Simulation summary

tetragonal MoW4Cu5Sr10O30 (I4/m, No. 87) by r²SCAN -> hole mass (in the ab plane) 10 m_e, hole mass (along c) 15 m_e
stibnite Sb2S3 (Pnma) by r2SCAN+rVV10 -> mean Bader charge (Sb) 1.28 e, mean Bader charge (S) -0.85 e
tetragonal NiCoNbB2 (I-4m2, No. 119) by r²SCAN (remark: metallic, and in good metals electrons carry most of the heat) -> bulk over shear modulus 1.51, longitudinal sound speed 8.31 km/s, transverse sound speed 4.93 km/s, mean sound speed 5.45 km/s, Debye temperature 765 K, minimum lattice thermal conductivity 2.2 W/(m K)
monoclinic PdFeAs (P21/m, No. 11) by r²SCAN -> bulk modulus 128 GPa